First-principles data

- ML WS2/ML Ga2S3 vdW heterostructure (Ga2S3 in the polar α-In2Se3 phase), 2×2 on √3×√3 cells, rotated by 30°, the polar layer strained to fit, as the polar layer's dipole switches from away from WS2 to toward it: HSE06-D3(BJ) on r²SCAN+rVV10 geometries (remark: not checked against measurements) change in energy 0.75 meV/Å², change in the electrostatic potential step (vacuum above minus below) 3.147 V
- Al2O3 on In0.5Ga0.5As(001) with cation termination, O atom (bonded to 3 Al at 1.80 to 1.96 Å; 2.7 Å from the defect's centre; 2.6 Å into the amorphous Al2O3 from the interface) at an O vacancy (charge +2; 3.3 Å into the amorphous Al2O3 from the interface) in a stack: PBEsol ΔSCF on HSE06 geometries (remark: atoms' shifts narrowly missed their lab check; one small model of the interface; the alloy is an ordered stand-in) core-level O 1s binding-energy shift (relative to the mean line inside the amorphous Al2O3 without the defect) 0.13 eV, initial-state part of the O 1s shift (relative to the mean line inside the amorphous Al2O3 without the defect) 0.63 eV, final-state (screening) part of the O 1s shift (relative to the mean line inside the amorphous Al2O3 without the defect) -0.50 eV
- reaction Ru(chd)* → Ru* + chd* on Ru(10-15), chd: 1,3-cyclohexadiene: harmonic transition-state theory on optB88-vdW//rev-vdW-DF2 (remark: the same calculation in rev-vdW-DF2 missed its lab check on barriers) log10 of the forward rate constant in s⁻¹ (200 °C) 7.5, log10 of the forward rate constant in s⁻¹ (300 °C) 8.5, log10 of the forward rate constant in s⁻¹ (400 °C) 9.2, log10 of the backward rate constant in s⁻¹ (300 °C, per site at unit coverages) 7.9
- F-decorated O vacancy near the interface of amorphous Al2O3 on amorphous InGaZnO4, 2.4 Å deep in a-InGaZnO4, measured from interface 1: r²SCAN (remark: one site in one model; not checked against measurements) binding energy (positive if bound) relative to a free F atom (charge +1 before and after) 6.18 eV
- bare TiN(100), MoO2Cl2 adsorbed on a full inhibitor layer of hexafluoroacetylacetone (enol) (bound by Hhfac → C5HO2F6* + ½ H2; 2.8 per nm²), 1.78 nm² cell, gas at 10 Pa: transition-state theory on r²SCAN+rVV10 (remark: not checked against measurements; its electronic state is in doubt; with estimated vibrations) log10 of the equilibrium fractional coverage by the intact molecule, ignoring reactions (400 °C) -10.3
- gaseous (tert-butyl)phosphine (PH2(tBu)), C atom (bonded to 3 C and P), isolated molecule: RPBE ΔSCF on r²SCAN+rVV10 geometries core-level C 1s binding energy (from the vacuum level, calibrated to one measured line) 290.74 eV, core-level C 1s binding-energy shift (relative to C bonded to 4 H in gaseous CH4) -0.10 eV
- the intermediate in the aqueous cleavage of the Si-O bond of Si(OH)3-OSiF3 (a cluster model of SiO2) by HF, 3 further explicit waters, etchant at 1 mol/L, associative path; at this point: adduct: ωB97M-V/SMD//B3LYP-D4 Si-O Wiberg bond order (bond to the leaving group) 0.49, intrinsic atomic orbital charge on the central Si 1.92 e, intrinsic atomic orbital charge on the leaving O -1.04 e, Si-F Wiberg bond order (new bond) 0.49
- amorphous In-Ga-Zn oxide (In:Ga:Zn = 1:2:1), O atom (bonded to 1 In and 2 Ga; 3.25 Å from the defect) at an O vacancy holding two H (charge +2; as one H on metal and a hydroxyl; the missing O was bonded to 1 In, 2 Ga and 1 Zn; nearest metals Ga at 1.7 Å, Ga at 2.2 Å, In at 2.4 Å, Zn at 2.5 Å and Zn at 3.6 Å): r²SCAN (remark: not checked against measurements; a learned potential made the glass; without the cell's charged background, about 0.2 eV higher per unit of positive charge; with the core hole its sign may differ) initial-state O 1s binding-energy shift (relative to its element's mean in the defect-free film) -0.02 eV, initial-state O 1s binding-energy shift (relative to the same atom without the defect) 0.17 eV
- a-InGaZnO (In:Ga:Zn = 5:1:6), In atom (neighbours O at 2.08, 2.11, 2.12, 2.23 and 2.23 Å; nearest metal Zn at 2.92 Å; 4.81 Å from the defect) at an O vacancy (charge +1; the missing O was bonded to 2 In, 1 Ga and 1 Zn; nearest metals Ga at 1.8 Å, In at 2.0 Å, Zn at 2.4 Å, In at 2.7 Å and In at 3.6 Å): HSE06 on r²SCAN geometries (remark: not checked against measurements; a learned potential made the glass; this method's Ga and In couplings were 30 to 70% too small in two measured radicals; the isotropic part lacks core polarization; this form is never the stable one in HSE06) isotropic ¹¹⁵In hyperfine coupling 62.6 MHz, principal ¹¹⁵In hyperfine value (smallest in size) 59.2 MHz, principal ¹¹⁵In hyperfine value (middle in size) 59.5 MHz, principal ¹¹⁵In hyperfine value (largest in size) 69.0 MHz
- monoclinic-phase HfO2(-111) with no adsorbates, reaction HfCl4 → HfCl3* + Cl* (dissociative adsorption), in-plane supercell area 1.31 nm²: RPBE//r²SCAN+rVV10 (remark: r2SCAN+rVV10 missed its lab check on barriers; a lower path may exist) activation barrier (from the adsorbed state) 0.57 eV, transition-state energy (relative to the separated reactants) -0.46 eV, reverse barrier 0.42 eV
- fluorite-type CoSi2 (space group Fm-3m), O diffusing interstitially, path: the lowest for long-range travel: GGA-PBEsol (remark: not checked against measurements) migration barrier 0.89 eV, migration volume (positive if pressure raises the barrier) -0.1 Å³, slope of the migration barrier with tensile biaxial strain in the (001) plane (minimum over orientations) -11 meV/%, slope of the migration barrier with tensile biaxial strain in the (001) plane (maximum over orientations) 25 meV/%, slope of the migration barrier with tensile strain under uniaxial stress along [100] (minimum over orientations) -14 meV/%, slope of the migration barrier with tensile strain under uniaxial stress along [100] (maximum over orientations) 8 meV/%
- gaseous CoCp(CO)(N2): ωB97M-V//PBE0-D3(BJ) (remark: a ground state's spin is unsure) ground-state spin multiplicity 1
- bare Cu(111), (dimethylamino)dimethyl(3,3,3-trifluoropropyl)silane adsorbed, 0.88 nm² cell: rev-vdW-DF2//r²SCAN+rVV10 (remark: this method missed its lab check on desorption; crowded by its periodic images) molecular adsorption energy (negative if bound) -0.79 eV
- Al(CH3)2Cl2* → Al(CH3)Cl2* + CH3* on Al/Rh-terminated RhAl(110): RPBE//rev-vdW-DF2 activation barrier from the adsorbed reactant 0.44 eV
- the gas-phase ion-pair formation e⁻ + C2F5CH2OH → CF3CF2CH2O⁺ (rearranged) + H⁻ + e⁻, parent molecule: 2,2,3,3,3-pentafluoro-1-propanol: B2GP-PLYP-D3(BJ)//ωB97X-D3(BJ) (remark: not checked against measurements) thermochemical threshold energy at 0 K 11.70 eV
- the gas-phase dissociation RuO2I⁺ → RuO2⁺ + I: ωB97M-V//ωB97X-D3(BJ) (remark: not checked against measurements; includes a large, rough spin-orbit shift; a ground state's spin is unsure) dissociation energy at 0 K 2.12 eV
- wurtzite AlN with 8.33% Gd on the cation sublattice, uniform switching path through layered-hexagonal, (0001) film, ε_biax = +3%, one quasirandom Al44Gd4N48 cell: r²SCAN (remark: the same calculation in r2SCAN+rVV10 missed its lab check; real films switch at far lower fields) intrinsic coercive field from the path's steepest slope (forward) 24.1 MV/cm, intrinsic coercive field from the path's steepest slope (backward) 23.8 MV/cm
- the first transition state in the aqueous cleavage of the Si-F bond of Si(OH)F2-F by water (helped by HF), 3 further explicit waters, etchant at 1 mol/L, associative path; at this point: Si-O forms: ωB97M-V/SMD//B3LYP-D4 Si-F Wiberg bond order (bond to the leaving group) 0.58, intrinsic atomic orbital charge on the central Si 2.06 e, intrinsic atomic orbital charge on the leaving F -0.61 e, Si-O Wiberg bond order (forming bond) 0.25
- bare Pt(111), one impact of a neutral 4 eV Xe atom, incident at 45° from the normal, on a line that passes 1.71 Å from Pt at the top and 0.47 Å from Pt at the top, slab at 0 K, at the moment of the greatest force on the projectile: PBEsol on r²SCAN geometries (remark: not checked against measurements; one trajectory, not a mean) potential energy (relative to the slab at rest and the projectile far away) 1.02 eV
- pristine cobalt (0001) substrate, C atom (in C7H10Pt; bonded to 3 H and C) of reacted Pt(MeCp)Me3 (split into C7H10Pt (on Co) and 2 × CH3 (on Co)), 1.19 nm⁻² coverage: RPBE ΔSCF on r²SCAN+rVV10 geometries (remark: its lab check passed, but had no case like this; other products may be lower; the hole is probably overscreened in this small cell; a charge-transfer final state, so the main line may lie higher) core-level C 1s binding energy (from the Fermi level, calibrated to one measured line) 285.26 eV
- Bi adsorbed on free-standing monolayer 1T-PtS2: HSE06 (remark: depends on the cell's size; a hybrid suits the metal reservoir poorly; not checked against measurements) formation energy when neutral (from solid Bi) 1.80 eV
- fivefold-coordinated site on GaF3(01-12), reaction Ga* + F* + HCl(g) → GaCl* + HF(g) at a top Ga atom (originally bonded to 5 F), 2.01 nm² slab cell: HSE06-D3(BJ)//r²SCAN+rVV10 (remark: not checked against measurements; a state may be metastable) reaction energy of the ligand's uptake -0.10 eV
- substitutional S on Si sites at the (110) twin boundary of MnP-type NiSi, solute coverage of one atom per 0.68 nm²: r²SCAN (remark: not checked against measurements) segregation energy from a substitutional site in bulk NiSi (negative if bound) (most stable site) -0.30 eV
- CrB-type ZrAl (space group Cmcm), r2SCAN cell and atomic positions, with b > c > a: r²SCAN ballistic conductance per area (across the (001) plane) 0.411 ×10¹⁵ S/m², ballistic conductance per area (across the (100) plane) 0.815 ×10¹⁵ S/m², ballistic conductance per area (across the (010) plane) 0.402 ×10¹⁵ S/m², ballistic conductance per area (across the (110) plane) 0.790 ×10¹⁵ S/m², ballistic conductance per area (across the (101) plane) 0.713 ×10¹⁵ S/m², ballistic conductance per area (across the (011) plane) 0.411 ×10¹⁵ S/m²